Simulation summary

amorphous SiO2 with 4.1 OH per nm², reaction [C4H9O3P]H* + Hf(OtBu)4 → [C4H9O3P]Hf(OtBu)3* + tBuOH (Hf(OtBu)4 = tetrakis(tert-butoxo)hafnium) at a full inhibitor layer of butylphosphonic acid (bound by BuPO3H2 + OH* → PC4H10O3* + H2O; 3.4 per nm²), less one molecule per cell,, 1.45 nm² cell, gas at 10 Pa / transition-state theory on r2SCAN+rVV10 (remark: not checked against measurements; a chelated product may be lower; an upper limit; one patch of a glass that a learned potential made; the slab has a lower form; with estimated vibrations) / log10 of the net rate per site in s⁻¹ at 150 °C, ignoring competing reactions 4.1 / log10 of the net rate per site in s⁻¹ at 250 °C, ignoring competing reactions 4.0 / log10 of the net rate per site in s⁻¹ at 350 °C, ignoring competing reactions 4.0
Langmuir–Hinshelwood step MoOCl3* + AlH3* → AlH3Cl* + MoOCl2* on Mo(110) / rev-vdW-DF2 (remark: this method missed its lab check; only an estimate, as no saddle converged; further bonds break past the saddle) / transition-state energy relative to the separately adsorbed reactants 0.85 eV
aqueous [Ga(HP2O7)(OH)(H2O)3]⁻, octahedral, singlet, ligand bound by 2 phosphoryl O, protonated at phosphoryl O; ligand, in any protonation state: pyrophosphate / ωB97M-V/SMD//B3LYP-D4 with no outer waters / lowest Wiberg bond order from Ga to the ligand's phosphoryl O 0.45 / highest Wiberg bond order from Ga to the ligand's phosphoryl O 0.48 / Ga–hydroxido Wiberg BO 0.56 / min. Ga–O(aqua) Wiberg bond order (WBO) 0.34 / largest Wiberg index between gallium and any aqua ligand 0.37
amorphous InGaZnO4, Zn atom (with a share of the trapped electrons; neighbours O at 1.97, 2.04 and 2.05 Å; nearest metal Ga at 2.50 Å; 4.31 Å from the defect) at interstitial H (charge -1; as a hydroxyl; nearest metals Ga at 2.2 Å, Zn at 2.3 Å, Ga at 2.7 Å, Ga at 2.7 Å and In at 3.0 Å) / LAK on r2SCAN geometries (remark: such values missed their lab check; a learned potential made the glass; metals trap two of the electrons, and in HSE06 such forms are almost never as stable as charge +1) / ⁶⁷Zn NMR quadrupolar coupling parameter C_Q -19.2 MHz / EFG asymmetry parameter η 0.42
electron-impact ion-pair formation from gas-phase Si(SiH3)Cl3 producing SiCl3⁻ and SiH3⁺ / CCSD(T)//ωB97X-D3(BJ) (remark: not checked against measurements) / thermodynamic energy threshold E_thr at 0 K 8.51 eV
bare Cu(111) surface, surface Cu atom (bonded to 9 Cu, and to Br and Ge of the adsorbate; level with the adsorbate-free surface's top heavy atom; one of 2 alike) beside reacted GeBr4 (split into Br2Ge (on Cu) and 2 × Br (on Cu)), coverage 1.14 per nm² / r2SCAN+rVV10 (remark: other products may be lower) / length of the shortest copper–copper bond 2.49 Å / Cu-Cu bond length (max) 2.56 Å / d(Cu–Br_ads) 2.57 Å / d(Cu–Ge_ads) 2.78 Å
hydroxylated monoclinic HfO2(-111), with 2.3 terminal OH and 2.3 bridging OH per nm², surface Hf atom (bonded to 6 O, and to N of the adsorbate; 1.8 Å below the adsorbate-free surface's top heavy atom; one of 2 alike) beside the adsorbed product of the step O-Hf(NMe2)3* + H2O → O-Hf(NMe2)2(OH)* + HNMe2 (earlier: Hf(NMe2)4 binds at O-H and loses NMe2 as HNMe2), coverage 0.76 per nm² / HSE06 ΔSCF on r2SCAN+rVV10 geometries (remark: its lab check passed, but had no case like this; the product may have lower forms; less sure for a transition metal in a compound) / XPS chemical shift of Hf 4f7/2 from the substrate component 0.03 eV
non-crystalline In–Ga–Zn oxide with [In]:[Ga]:[Zn] = 2:3:1, O atom (bonded to 1 In, 1 Ga and 1 Zn; to 1 In, 2 Ga and 1 Zn without the defect; 3.50 Å from the defect) at interstitial H (charge -1; as a hydroxyl; nearest metals Ga at 2.5 Å, Ga at 2.6 Å, Ga at 2.6 Å, In at 2.9 Å and In at 2.9 Å) / HSE06 on r2SCAN geometries (remark: such values missed their lab check; a learned potential made the glass; it may ionize in a larger cell; metals trap two of the electrons, and in HSE06 such forms are almost never as stable as charge +1) / C_Q(¹⁷O) 2.78 MHz